First-principles data

Within PBE0-D3(BJ)//ωB97X-D3(BJ), gaseous Ru(CO)⁺ (quartet, cation of: carbonylruthenium) (remark: the doublet is spin-contaminated, so the true gap may differ much) is found to have an electronic energy of the doublet relative to the quartet of 0.49 eV.